Within r²SCAN, Au2CuRhBa6 (R3, rhombohedral) is found to have an average atomic basin volume of barium from Bader analysis of 38.8 Å3, an average atomic basin volume of rhodium from Bader analysis of 44.1 Å3, an average atomic basin volume of copper from Bader analysis of 44.1 Å3 and an average atomic basin volume of gold from Bader analysis of 48.0 Å3.
Within r²SCAN, Sn2PdCa (Cmcm, orthorhombic) is found to have an average atomic basin volume of calcium from Bader analysis of 14.6 Å3, an average atomic basin volume of palladium from Bader analysis of 23.3 Å3 and an average atomic basin volume of tin from Bader analysis of 27.5 Å3.
AuCl2 (P-1) was studied in r2SCAN+rVV10, where its average atomic basin volume of gold from Bader analysis equals 21.1 Å3 and its average atomic basin volume of chlorine from Bader analysis equals 26.5 Å3.
Pt6Ni2Ge (C2/m, monoclinic) was studied in r²SCAN, where its average atomic basin volume of nickel from Bader analysis equals 10.0 Å3, its average atomic basin volume of platinum from Bader analysis equals 16.3 Å3 and its average atomic basin volume of germanium from Bader analysis equals 11.3 Å3.
Zn3Ca2 (Cmcm, orthorhombic) was studied in r²SCAN, where its average atomic basin volume of calcium from Bader analysis equals 15.8 Å3 and its average atomic basin volume of zinc from Bader analysis equals 28.5 Å3.
Ni4ZnB (Immm) was studied in r²SCAN, where its average atomic basin volume of nickel from Bader analysis equals 10.9 Å3, its average atomic basin volume of zinc from Bader analysis equals 11.2 Å3 and its average atomic basin volume of boron from Bader analysis equals 6.2 Å3.
Within r²SCAN, AgPd2Fe (R3m, rhombohedral) is found to have an average atomic basin volume of iron from Bader analysis of 11.5 Å3, an average atomic basin volume of palladium from Bader analysis of 16.2 Å3 and an average atomic basin volume of silver from Bader analysis of 15.8 Å3.
Within r2SCAN+rVV10, HgRb2Br3Cl (Immm, orthorhombic) is found to have an average atomic basin volume of rubidium from Bader analysis of 30.2 Å3, an average atomic basin volume of mercury from Bader analysis of 19.6 Å3, an average atomic basin volume of bromine from Bader analysis of 42.0 Å3 and an average atomic basin volume of chlorine from Bader analysis of 30.4 Å3.
Within r²SCAN, InRhLa (P-62m, hexagonal) is found to have an average atomic basin volume of lanthanum from Bader analysis of 22.1 Å3, an average atomic basin volume of rhodium from Bader analysis of 24.9 Å3 and an average atomic basin volume of indium from Bader analysis of 22.7 Å3.
Within r²SCAN, Tl3Mn2CrSe6 (C2/m) is found to have an average atomic basin volume of thallium from Bader analysis of 28.0 Å3, an average atomic basin volume of manganese from Bader analysis of 11.8 Å3, an average atomic basin volume of chromium from Bader analysis of 11.2 Å3 and an average atomic basin volume of selenium from Bader analysis of 27.7 Å3.
AgRh2Hf (P4/mmm, tetragonal) was studied in r²SCAN, where its average atomic basin volume of hafnium from Bader analysis equals 12.4 Å3, its average atomic basin volume of rhodium from Bader analysis equals 17.4 Å3 and its average atomic basin volume of silver from Bader analysis equals 15.8 Å3.
Within r2SCAN+rVV10, BiZr (P4/nmm, tetragonal) is found to have an average atomic basin volume of zirconium from Bader analysis of 18.1 Å3 and an average atomic basin volume of bismuth from Bader analysis of 32.7 Å3.
Within r²SCAN, Ga3Ti2Sc4N3 (C2/c, monoclinic) is found to have an average atomic basin volume of scandium from Bader analysis of 10.5 Å3, an average atomic basin volume of titanium from Bader analysis of 10.1 Å3, an average atomic basin volume of gallium from Bader analysis of 24.6 Å3 and an average atomic basin volume of nitrogen from Bader analysis of 13.4 Å3.
RuNb5Ta2 (Pbam, orthorhombic) was studied in r²SCAN, where its average atomic basin volume of tantalum from Bader analysis equals 17.6 Å3, its average atomic basin volume of niobium from Bader analysis equals 16.7 Å3 and its average atomic basin volume of ruthenium from Bader analysis equals 20.0 Å3.
Within r2SCAN+rVV10, Ga2Po5 (I4/m) is found to have an average atomic basin volume of gallium from Bader analysis of 18.9 Å3 and an average atomic basin volume of polonium from Bader analysis of 40.1 Å3.
Within r2SCAN+rVV10, Li2C2O2N8·4H2O (P-1) is found to have an average atomic basin volume of lithium from Bader analysis of 3.1 Å3, an average atomic basin volume of carbon from Bader analysis of 7.2 Å3, an average atomic basin volume of oxygen from Bader analysis of 16.3 Å3, an average atomic basin volume of nitrogen from Bader analysis of 11.7 Å3 and an average atomic basin volume of hydrogen from Bader analysis of 1.9 Å3.
Within r2SCAN+rVV10, C12H8AgN3O3S (P-1, triclinic) is found to have an average atomic basin volume of silver from Bader analysis of 20.3 Å3, an average atomic basin volume of carbon from Bader analysis of 10.1 Å3, an average atomic basin volume of oxygen from Bader analysis of 15.2 Å3, an average atomic basin volume of nitrogen from Bader analysis of 10.5 Å3, an average atomic basin volume of hydrogen from Bader analysis of 5.9 Å3 and an average atomic basin volume of sulfur from Bader analysis of 22.7 Å3.
KZr2(PO4)3 (R-3c) was studied in r²SCAN, where its average atomic basin volume of potassium from Bader analysis equals 21.3 Å3, its average atomic basin volume of zirconium from Bader analysis equals 10.0 Å3, its average atomic basin volume of phosphorus from Bader analysis equals 2.8 Å3 and its average atomic basin volume of oxygen from Bader analysis equals 17.3 Å3.
Within r2SCAN+rVV10, plumboselite (Pb3O5Se) is found to have an average atomic basin volume of lead from Bader analysis of 24.8 Å3, an average atomic basin volume of selenium from Bader analysis of 15.3 Å3 and an average atomic basin volume of oxygen from Bader analysis of 14.1 Å3.
Within r²SCAN, Ti4Mn (I4/m) is found to have an average atomic basin volume of titanium from Bader analysis of 14.4 Å3 and an average atomic basin volume of manganese from Bader analysis of 20.2 Å3.
ZnCaSr (P4/mmm, tetragonal) was studied in r²SCAN, where its average atomic basin volume of strontium from Bader analysis equals 26.8 Å3, its average atomic basin volume of calcium from Bader analysis equals 25.1 Å3 and its average atomic basin volume of zinc from Bader analysis equals 49.2 Å3.
LiO8 (R-3m, rhombohedral) was studied in r2SCAN+rVV10, where its average atomic basin volume of lithium from Bader analysis equals 3.0 Å3 and its average atomic basin volume of oxygen from Bader analysis equals 12.7 Å3.
Sr3Pt4Ge2 (C2/m) was studied in r²SCAN, where its average atomic basin volume of strontium from Bader analysis equals 19.0 Å3, its average atomic basin volume of platinum from Bader analysis equals 28.7 Å3 and its average atomic basin volume of germanium from Bader analysis equals 19.0 Å3.
TcNa3Cl7 (Cm, monoclinic) was studied in r2SCAN+rVV10, where its average atomic basin volume of sodium from Bader analysis equals 9.7 Å3, its average atomic basin volume of technetium from Bader analysis equals 12.4 Å3 and its average atomic basin volume of chlorine from Bader analysis equals 32.8 Å3.